Simulation summary

Q: What does r²SCAN give for cubic perovskite RbMgCl$_{3}$ (biaxially strained by -1% in the (110) plane)?
A: The lowest zone-center optical phonon frequency (negative if imaginary) is 72.73 cm^-1, the average high-frequency dielectric constant is 2.723 and the polarization-averaged long-wavelength refractive index is 1.650.

Task: estimate the r²SCAN result for SrMgSi (P42/mmc).
Answer: D$_{calc}$ 2.583 g/cm³, avg. NN distance r$_{NN}$ 3.081 Å, a-axis length 5.028 Å, unit cell dimension c 7.121 Å and average distance from the Mg site to its 4 nearest neighbors 3.081 Å